When Ga replacing Hg in CdHgZn₂Te₄ in P4̄m2 (sublattice concentration 1/4) is calculated with SCAN+rVV10, the computed maximum bandgap in the neighbourhood of the Fermi energy is 0.485 eV and the computed occupied-unoccupied gap is 0.000 eV.

When a neutral P antisite on the In site in InGa₃P₃As in Pm (32-atom supercell) is calculated with evGW0@PBEsol (remark: doubtful), the computed maximum bandgap in the neighbourhood of the Fermi energy is 0.726 eV.